First-principles data

| formula | space group | case | functional | result |
|---|---|---|---|---|
| tetragonal Cd$_{2}$GeP$_{4}$Sn(110) slab | #82 | - | r2SCAN | surface formation energy 0.71 J/m² |
| TaPt8 | I4/mmm | - | r2SCAN | compression modulus 274 GPa |
| monoclinic AlGe$_{2}$La$_{2}$ | #15 | - | r2SCAN | largest atomic magnetic moment 0.12 μB; magnetization 0.06 T; abs((N_↑ − N_↓)/(N_↑ + N_↓)) at E$_{F}$ 10 %; energy change from FM to the most stable non-FM ordering 7 meV per magnetic atom |
| tetragonal MoTa$_{5}$(103) slab | #123 | - | r2SCAN | electron work function 4.81 eV |
| tetragonal B$_{2}$Nb$_{2}$Re(111) slab | #127 | - | r2SCAN | surface formation energy 3.42 J/m² |
| La8ReZn7C8 | Cm | - | r2SCAN | theoretical density 6.38 g cm⁻³; formation energy ΔE$_{cp}$ relative to the most competing phases 150 meV atom⁻¹; cohesion energy 4.83 eV atom⁻¹; density of states at the Fermi level 0.70 per eV per atom |
| orthorhombic InNY$_{2}$ | #63 | - | r2SCAN | theoretical density 6.21 g cm⁻³; formation energy ΔE$_{cp}$ relative to the most competing phases 76 meV atom⁻¹; cohesion energy 5.08 eV atom⁻¹; density of states at the Fermi level 0.31 per eV per atom |
| orthorhombic N$_{16}$Nb$_{15}$Ru | #42 | - | r2SCAN | theoretical density 8.37 g cm⁻³; formation energy ΔE$_{cp}$ relative to the most competing phases 99 meV atom⁻¹; cohesion energy 6.79 eV atom⁻¹; density of states at the Fermi level 0.17 per eV per atom |
| tetragonal CeNi$_{2}$Sn$_{2}$(112) slab | #129 | - | r2SCAN | surface formation energy 1.17 J/m² |
| orthorhombic Nb$_{2}$Ni$_{4}$O$_{9}$(100) slab | #60 | - | r2SCAN | r²SCAN ΔE$_{ads}$(F) 1.163 eV |
| hexagonal BaO$_{4}$Sn$_{3}$ | #190 | Na at an interstitial site (Na$_{i}$) | r²SCAN, against HSE06's band edges | donor CTL below the CB minimum 0.27 eV; acceptor level above the VBM 2.30 eV; energy separation between the deepest defect level and the nearest band edge 0.27 eV |
| AgGaCr4S8 | F-43m | - | r2SCAN | formation energy -0.96 eV atom⁻¹ |